Simulation summary

Q: What does PBEsol give for the band of the antisymmetric deformation of CH3 bonded to C (mixed with the scissor of CH2 bonded to C and N; 2 modes per cell) at the reacting site before the step O-Hf(NEtMe)(OH)2* + H2O → O-Hf(OH)3* + HNEtMe (earlier: Hf(NEtMe)4 binds at O-H and loses NEtMe as HNEtMe, then H2O replaces the grafted group's NEtMe with OH, releasing HNEtMe (twice)) on hydroxylated (101) face of α-cristobalite SiO2 with 4.9 OH nm⁻² present as single silanols (simulation cell of 1.6 nm²) (remark: not checked against measurements; rough, from few k-points)?
A: The infrared intensity (per cell, summed over both in-plane directions) is 7.9 km/mol.

Task: estimate the B3LYP-D4/C-PCM with 12 explicit outer waters result for [Ru(C6H5N3)2(H2O)4]³⁺ in aqueous solution (octahedral, doublet, ligand bound by 2 ring N, protonated at ring N ×2; ligand, in any protonation state: benzotriazole).
Answer: mean bond length from Ru to the ligand's ring N 2.030 Å, mean bond length from Ru to water 2.066 Å, number of hydrogen bonds donated to the outer waters 10 and number of hydrogen bonds accepted from the outer waters 1

Q: What does ωB97M-V/SMD//B3LYP-D4 give for the aqueous cleavage of the Si-O bond of Si(OH)2-O in the ring Si(OH)2O(SiH2O)4 (a cluster model of SiO2) by F⁻ with NH4⁺ (3 further explicit waters, etchant at 1 mol/L, its parts already together, associative path) (remark: this method missed its lab check; the change with temperature is unreliable)?
A: The Gibbs energy barrier at 80 °C (largest rise from the reactants or any minimum reached first) is 66.6 kJ/mol and the log10 of the Eyring rate per bond in s⁻¹ (80 °C, 1 mol/L of preassociated etchant) is 3.0.

Q: What does r2SCAN give for gold diffusion by exchange with a vacancy in vanadium aluminium carbide (space group P63/mmc, hexagonal) (on the Al sublattice, in a pair with one Al vacancy) (remark: not checked against measurements; activation energies built on it missed their lab check)?
A: The migration barrier (within the (001) plane) is 0.79 eV and the top of the highest hop in which the guest moves (above the lowest guest-vacancy pair) is 0.72 eV.